At the PBEsol+DMFT level, the (110) surface of SmRh (Pm-3m) (4.8 Å film) shows a largest lasting moment of a d shell in the paramagnet of 0.063 μB, a largest instantaneous moment of a d shell of 1.186 μB and a mass enhancement of the quasiparticles of 1.068.
According to PBEsol+DMFT, V substituting for Cd in CdCN2 (R-3m) (12.5% V) has a largest lasting moment of a d shell in the paramagnet of 2.969 μB and a largest instantaneous moment of a d shell of 3.066 μB.
At the PBEsol+DMFT level, a C-for-O substitution (site 3 of 4) in Nb7BaO9 (P4/mmm) (11.1% C-doped) shows a largest lasting moment of a d shell in the paramagnet of 0.152 μB and a largest instantaneous moment of a d shell of 1.639 μB.
At the PBEsol+DMFT level, PtMn3 (Pm-3m) shows a largest lasting moment of a d shell in the paramagnet of 1.377 μB, a largest instantaneous moment of a d shell of 2.456 μB and a mass enhancement of the quasiparticles of 3.015.
At the PBEsol+DMFT level, Sn2VTiSe8 (P1) shows a largest lasting moment of a d shell in the paramagnet of 0.786 μB and a largest instantaneous moment of a d shell of 1.956 μB.
According to PBEsol+DMFT, PdCs2Se2 (Immm) has a largest lasting moment of a d shell in the paramagnet of 0.000 μB and a largest instantaneous moment of a d shell of 0.770 μB.
According to PBEsol+DMFT, a neutral Ru-on-Co antisite in MnRuCoSn (F-43m) (32-atom cell) has a largest lasting moment of a d shell in the paramagnet of 3.561 μB and a largest instantaneous moment of a d shell of 3.722 μB.
According to PBEsol+DMFT, a Sn-for-Al substitution in full-Heusler AlMn2Ti (1 in every 8 substituted) has a largest lasting moment of a d shell in the paramagnet of 1.430 μB and a largest instantaneous moment of a d shell of 2.358 μB.